Computed values

Calculations on the neutral Cd vacancy (V(Cd)) in Au2 Cd4 Mg5 (space group #12) with r²SCAN yield a net magnetic moment of the vacancy supercell relative to the pristine supercell of 0.00 μ_B.